First-principles data

fluorine substituting for oxygen in amorphous InGaZnO$_{4}$ generated with a cooling rate of 270 K/ps, O site coordinated by one Ga (1.83 Å), one Zn (2.02 Å) and two In (2.14, 2.21 Å) in the pristine host; DD-PBE0 (remark: a learned potential made the glass; not checked against measurements; one site in one model; includes a lasting rearrangement of the glass); transition level (+/−) below E$_{c}$ -0.23 eV
a-In-Ga-Zn-O (In:Ga:Zn = 2:1:1) containing an O_i defect, peroxide configuration when the defect charge is 0, one O coordinated by Ga (2.01 Å) and In (2.18 Å), the other by three In (2.20, 2.21, 2.60 Å); r²SCAN (remark: a learned potential made the glass; not checked against measurements, and a related check on crystals missed; a single hole may be bound too weakly; one site in one model); acceptor level (0/−) below E$_{c}$ 0.30 eV; double acceptor level (−/2−) below E$_{c}$ 0.62 eV; acceptor level (0/−) above E$_{v}$ 1.09 eV; double acceptor level (−/2−) above E$_{v}$ 0.77 eV
one F atom replacing one O atom in amorphous Ga-Zn oxide (Ga:Zn atomic ratio 2:1), O site originally coordinated by three Ga atoms at 1.85, 1.90 and 1.90 Å; DD-PBE0 (remark: a learned potential made the glass; not checked against measurements; one site in one model); transition level (+/−) below E$_{c}$ 0.45 eV
one N atom replacing one O atom in amorphous In-Ga oxide (In:Ga atomic ratio 2:1), on a host O site, original nearest neighbours Ga (1.86 Å), Ga (1.94 Å) and In (2.26 Å); HSE (remark: a learned potential made the glass; not checked against measurements, and a related check on crystals missed; a single hole may be bound too weakly; one site in one model); donor level (+/0) below E$_{c}$ 0.08 eV; acceptor level (0/−) below E$_{c}$ 0.91 eV; donor level (+/0) above E$_{v}$ 2.30 eV; acceptor level (0/−) above E$_{v}$ 1.47 eV
O_i in a-In-Zn-O (In:Zn = 5:1), mean of the values at the individual sites; HISS (remark: a learned potential made the glass; not checked against measurements, and a related check on crystals missed); transition level (0/2−) below E$_{c}$ 0.86 eV; transition level (0/2−) above E$_{v}$ 1.92 eV
one F atom replacing one O atom in amorphous In-Ga oxide (In:Ga atomic ratio 1:1), on a host O site, original nearest neighbours Ga (1.90 Å), Ga (1.92 Å) and In (2.24 Å); HSE (remark: a learned potential made the glass; not checked against measurements; one site in one model; may include the glass's own relaxation); transition level (+/−) below E$_{c}$ -0.69 eV
peroxide defect formed by hole self-trapping (charge state +2) in amorphous In-Ga-Zn-O (In:Ga:Zn = 5:1:6), avg. of sites at the VB top; HISS (remark: a learned potential made the glass; not checked against measurements, and a related check on crystals missed); transition level (2+/0) below E$_{c}$ 1.83 eV; transition level (2+/0) above E$_{v}$ 1.22 eV
a-In-Ga-Zn-O (In:Ga:Zn = 3:1:1) containing an O_i defect, mean of the values at the individual sites; HSE (remark: a learned potential made the glass; not checked against measurements, and a related check on crystals missed; the RPA puts such levels lower in energy); transition level (0/2−) below E$_{c}$ 0.61 eV
F on O's site in amorphous In-Ga-Zn oxide (In:Ga:Zn = 10:1:1), at an O site originally bonded to In at 2.08 Å, Zn at 2.09 Å, In at 2.11 Å, In at 2.52 Å; HSE (remark: a learned potential made the glass; not checked against measurements; one site in one model; may include the glass's own relaxation; the ion has left its site, so it's more like an interstitial near a neutral vacancy); transition level (+/−) below E$_{c}$ -1.03 eV
F_O in amorphous In-Ga-Zn-O (In:Ga:Zn = 3:2:1), at an O site originally bonded to Ga at 1.88 Å, Zn at 2.15 Å, In at 2.17 Å, Ga at 2.25 Å; HSE (remark: a learned potential made the glass; not checked against measurements; one site in one model); transition level (+/−) below E$_{c}$ -0.41 eV
N_O in amorphous In-Ga-Zn-O (In:Ga:Zn = 1:1:4), on a host O site, original nearest neighbours Ga (1.85 Å), Ga (1.85 Å) and Zn (1.92 Å); DD-PBE0 (remark: a learned potential made the glass; not checked against measurements, and a related check on crystals missed; a single hole may be bound too weakly; one site in one model); donor level (+/0) below E$_{c}$ 1.43 eV; acceptor level (0/−) below E$_{c}$ 1.19 eV; donor level (+/0) above E$_{v}$ 1.86 eV; acceptor level (0/−) above E$_{v}$ 2.11 eV
nitrogen substituting for oxygen in amorphous Ga$_{2}$O$_{3}$, O site originally coordinated by three Ga atoms at 1.83, 1.90 and 1.93 Å; HSE06 (relaxed in HSE06) (remark: a learned potential made the glass; not checked against measurements, and a related check on crystals missed; one site in one model); donor level (+/0) below E$_{c}$ 1.75 eV; acceptor level (0/−) below E$_{c}$ 1.41 eV; transition level (+/−) above E$_{v}$ 1.87 eV; donor level (+/0) above E$_{v}$ 1.70 eV; acceptor level (0/−) above E$_{v}$ 2.04 eV
peroxide defect formed by hole self-trapping (charge state +2) in amorphous In-Ga-Zn-O (In:Ga:Zn = 2:3:1), within a few Å of an O site at E$_{V}$, initially d(O–Ga) = 1.86 Å, d(O–Zn) = 1.88 Å and d(O–In) = 2.06 Å; r²SCAN (remark: a learned potential made the glass; not checked against measurements, and a related check on crystals missed; a single hole may be bound too weakly; one site in one model; includes a lasting rearrangement of the glass; a lower form of another sort isn't counted; the holes would rather be in the valence band); double donor level (2+/+) below E$_{c}$ 1.75 eV; double donor level (2+/+) above E$_{v}$ -0.21 eV
interstitial O$_{2}$ molecule in 5:1:3 amorphous In-Ga-Zn oxide (ratio In:Ga:Zn), at a site beside a void where it rests at charge 0 as a triplet O2 molecule, with O bonded to Zn at 2.47 Å, In at 2.64 Å, and O bonded to Zn at 2.40 Å; HSE (remark: a learned potential made the glass; not checked against measurements, and a related check on crystals missed; one site in one model; includes a lasting rearrangement of the glass); acceptor level (0/−) below E$_{c}$ 1.01 eV; double acceptor level (−/2−) below E$_{c}$ 0.36 eV
O_i in a-Ga-Zn-O (Ga:Zn = 1:5), peroxo species when q = 0, r(O–Zn) = 1.94, 2.00 Å and, for the partner atom, r(O′–Zn) = 1.96, 1.97 Å; HSE06 (relaxed in HSE06) (remark: a learned potential made the glass; not checked against measurements, and a related check on crystals missed; one site in one model); acceptor level (0/−) below E$_{c}$ 0.87 eV; double acceptor level (−/2−) below E$_{c}$ 1.42 eV; transition level (0/2−) above E$_{v}$ 1.44 eV; acceptor level (0/−) above E$_{v}$ 1.72 eV; double acceptor level (−/2−) above E$_{v}$ 1.17 eV
oxygen vacancy in amorphous indium–gallium oxide (In:Ga atomic ratio 1:5), 180-atom supercell, sample 2; DD-PBE0 (remark: a learned potential made the glass; not checked against measurements); defect level +2/0 below E$_{C}$ (positive = below the CBM), with each charge state at its minimum-energy site 0.55 eV
F on O's site in amorphous In-Ga-Zn oxide (In:Ga:Zn = 2:1:3), mean over sites; HSE (remark: a learned potential made the glass; not checked against measurements; some of its traps are shallow in r2SCAN, and may ionise in a larger cell); transition level (+/−) below E$_{c}$ -0.98 eV
N_O in amorphous In-Ga-Zn-O (In:Ga:Zn = 3:1:2), mean of the values at the individual sites; HSE06 (relaxed in HSE06) (remark: a learned potential made the glass; not checked against measurements, and a related check on crystals missed); donor level (+/0) below E$_{c}$ 0.53 eV; acceptor level (0/−) below E$_{c}$ 0.62 eV; transition level (+/−) above E$_{v}$ 1.64 eV; donor level (+/0) above E$_{v}$ 1.69 eV; acceptor level (0/−) above E$_{v}$ 1.60 eV
N_O in amorphous In-Ga-Zn-O (In:Ga:Zn = 2:1:2), O site coordinated by one Ga (1.94 Å), two Zn (1.98, 1.99 Å) and one In (2.22 Å) in the pristine host; HSE06 (relaxed in HSE06) (remark: a learned potential made the glass; not checked against measurements, and a related check on crystals missed; the RPA puts such levels lower in energy; one site in one model; includes a lasting rearrangement of the glass); transition level (+/−) below E$_{c}$ 0.73 eV
self-trapped holes (peroxide, charge state +2) in amorphous In-Zn-O (In:Zn = 1:3), located within a few Å of an O atom contributing to the VBM, whose bonds were originally 1.93 and 2.03 Å to Zn and 2.09 Å to In; r²SCAN (remark: a learned potential made the glass; not checked against measurements, and a related check on crystals missed; one site in one model); transition level (2+/0) below E$_{c}$ 0.62 eV; transition level (2+/0) above E$_{v}$ 0.22 eV
F_O in amorphous In-Ga-Zn-O (In:Ga:Zn = 1:2:1), O site coordinated by one Ga (1.88 Å), two Zn (2.03, 2.12 Å) and one In (2.32 Å) in the pristine host; HSE06 (relaxed in HSE06) (remark: a learned potential made the glass; not checked against measurements; one site in one model; includes a lasting rearrangement of the glass); transition level (+/−) below E$_{c}$ -0.45 eV
one N atom replacing one O atom in amorphous In-Ga oxide (In:Ga atomic ratio 3:1), O site with Ga–O = 2.01 Å and In–O = 2.07, 2.08, 2.28 Å before defect formation; HSE06 (relaxed in HSE06) (remark: a learned potential made the glass; not checked against measurements, and a related check on crystals missed; one site in one model); donor level (+/0) below E$_{c}$ 0.27 eV; acceptor level (0/−) below E$_{c}$ 0.94 eV; transition level (+/−) above E$_{v}$ 1.64 eV; donor level (+/0) above E$_{v}$ 1.97 eV; acceptor level (0/−) above E$_{v}$ 1.30 eV
peroxide defect formed by hole self-trapping (charge state +2) in amorphous In-Ga-Zn-O (In:Ga:Zn = 1:4:1), located within a few Å of an O atom contributing to the VBM, whose bonds were originally 1.82 and 1.91 Å to Ga and 2.10 Å to In; DD-PBE0 (remark: a learned potential made the glass; not checked against measurements, and a related check on crystals missed; one site in one model; includes a lasting rearrangement of the glass); transition level (2+/0) below E$_{c}$ 2.44 eV; transition level (2+/0) above E$_{v}$ 1.73 eV
Ge on N's site in free-standing monolayer h-BN; rev-vdW-DF2 (remark: the conduction band edge is a weakly bound state; such values missed their lab check); donor level (+/0) below E$_{c}$ 4.16 eV; acceptor level (0/−) below E$_{c}$ 1.88 eV